Simulation summary

r2SCAN run on Fe2Se3S (P21) finished: volume = 15.3 Å³/atom
r2SCAN run on CaCuO2 (P4/mmm) finished: volume = 11.6 Å³/atom
r²SCANh run on magnesium zinc tungsten oxide (Mg2ZnWO6) (R3, rhombohedral) finished: volume = 10.6 Å³/atom
PBE run on Y-Co-In compound YCoIn5 (P4/mmm, tetragonal) finished: volume = 22.6 Å³/atom